DFT results

compound  symmetry  system  theory  energy measured from that of the I4mm ordering with an unlike-pair fraction of 60% [meV per atom]
Pb₅S₂Se₂Te  I4mm  I4mm order with 40% unlike pairs  PBE  3.241